First-principles data

Li10N3Br (P-6m2) by HSE06 → calculated width of the largest electronic gap close to E_F 2.513 eV, calculated E_LUMO − E_HOMO 2.513 eV